{"formula": "Ti₄Ir₅In", "sg": "P4/mmm", "xc": "DFT (r2SCAN)", "resistivity times mean free path along worst axis [×10⁻¹⁶ Ω m²]": 92.8}